Simulation summary

At the r2SCAN level, CsHSO4 [P2_1/c, monoclinic] shows a mean on-site interatomic force constant (IFC) for Cs of 31 N/m, a mean on-site interatomic force constant (IFC) for H of 211 N/m, a mean on-site interatomic force constant (IFC) for S of 1258 N/m and a mean on-site interatomic force constant (IFC) for O of 393 N/m.
At the r2SCAN+rVV10 level, W3MoTe2Se6 [P-6m2, hexagonal] shows a mean on-site interatomic force constant (IFC) for W of 336 N/m, a mean on-site interatomic force constant (IFC) for Mo of 332 N/m, a mean on-site interatomic force constant (IFC) for Te of 197 N/m and a mean on-site interatomic force constant (IFC) for Se of 191 N/m.